[DFT (LDA)] Ba3CaO4 (Pm-3m, No. 221) (remark: doubtful: the cell and its end members may not have kept one structure): mixing energy relative to BaO and CaO in the Fm-3m structure = 134.8 meV per atom